First-principles data

Compound & Symmetry & Case & Functional & Remark & Energy of formation [eV per atom] & expt. \\
\hline
trigonal Al1 C1 Nb1 Ti1 & P3̄m1 & P3̄m1 ordering, 17% unlike pairs & WC & doubtful: it includes the strain energy of another functional's geometry & -0.69 & - \\
trigonal Ce2 O6 Zr1 & P3̄m1 & - & DFT-PBEsol & - & -3.47 & - \\
monoclinic ordered ZnGa₀.₅Al₁.₅O₄ & Cm & - & DFT-PBE & - & -2.22 & - \\
NaCl-type lanthanum monoselenide & - & - & DFT-PBE & - & -2.00 & formation enthalpy = -398.5 kJ/mol (298 K) \\
orthorhombic Cu1 Ni1 Si2 & Pmn2₁ & - & DFT-PBE & doubtful: it includes the strain energy of another functional's geometry & -0.15 & - \\
trigonal ordered W₀.₅Mo₀.₅S₁.₅Se₀.₅ & P3m1 & - & DFT (r2SCAN) & doubtful: it includes the strain energy of another functional's geometry & -0.87 & - \\
orthorhombic Al1 Cu4 O6 V1 & F222 & - & DFT-PBE & - & -1.24 & - \\
orthorhombic ordered GeS₀.₅Se₀.₅ & Pmn2₁ & - & r2SCAN+rVV10 & - & -0.27 & - \\
InBN2 & P-6m2 & - & DFT (LDA) & - & 0.99 & - \\
hexagonal ordered Ti₀.₅Zr₀.₅Se₂ & P6̄m2 & - & DFT (LDA) & doubtful: it includes the strain energy of another functional's geometry & -1.13 & - \\
tetragonal Bi1 Mg2 N4 Ta1 & I4̄m2 & - & DFT-PBE & - & -0.53 & - \\
monoclinic O5 Sb1 Ta1 & Pm & - & DFT-PBEsol & - & -2.05 & - \\
hexagonal Ag1 Cr1 Ge1 O4 & P6₂22 & - & PBE+U & - & -1.58 & - \\
trigonal Hf1 Sn1 Te4 & P3m1 & - & PET-OMat-S (machine-learned potential) & doubtful: it includes the strain energy of another functional's geometry & -0.46 & - \\
trigonal I1 Sb1 Si1 & P3m1 & - & DFT (LDA) & - & -0.05 & - \\
rhombohedral O6 Sc1 Y3 & R3 & - & DFT-PBE & doubtful: it includes the strain energy of another functional's geometry & -3.48 & - \\